DFT results

transition-state theory on r²SCAN+rVV10 predicts that H2 adsorbed on Ru(chd)(CO)3-dosed a-HfO2, 6.7 OH/nm², i.e. Ru(chd)(CO)3 → Ru(chd)(CO)2* + CO (1.19 nm² cell) (remark: not checked against measurements; one patch of a glass that a learned potential made) has an Arrhenius activation energy of molecular desorption at 250 °C of 0.01 eV, a log₁₀ of the Arrhenius prefactor for desorption of the intact molecule, in s⁻¹, at 250 °C of 13.1, a common logarithm of k_des in s⁻¹ for the molecularly adsorbed species leaving intact at 250 °C of 13.0, a common logarithm of k_des in s⁻¹ for the molecularly adsorbed species leaving intact at 350 °C of 13.0 and a common logarithm of k_des in s⁻¹ for the molecularly adsorbed species leaving intact at 450 °C of 13.0.